TaW2 (P-3m1) by r²SCAN => atomic volume 16.5 A^3/atom